DFT results

HSE06 hybrid DFT gives a film, in (110) orientation, of indium antimonide (with a thickness of about 9 Å) an ionization potential of 4.95 eV.
DFT (PBEsol) predicts that the SnGe5(010) surface (space group Imm2) (H-passivated thin film, t = 6.2 Å) has a surface energy relative to the bulk and H2 molecules of 0.370 J/m².
DFT (PBEsol) gives Pd3Pt3Si2Ge (space group Pm) a density of states within about 0.4 eV of the Fermi level of 0.202 states/eV per atom and an energy of mixing from PdPtGe and PdPtSi in the P1 structure of -10.79 meV/atom.
r2SCAN meta-GGA gives SnGeO4 (space group Pmmm) a volume of 10.8 Å³/atom.
HSE06 hybrid DFT predicts that the rhombohedral vanadium sesquioxide(0001) surface (4.7 Å thin film) has a largest spin moment on one atom of 1.479 μB.
PET-MAD-S 1.6 (machine-learned potential) predicts that ZrGe2Si3N8 (space group Pm) has a volume of 12.1 Å³/atom.
PET-OMat-S+D3(BJ) (machine-learned potential) predicts that GaAlN2 (space group R-3m) has a volume of 8.8 Å³/atom.
DFT (PBEsol) gives the (11-20) surface of AgInGe2O6 (space group R-3) (10.4 Å film) an electron affinity of 5.69 eV.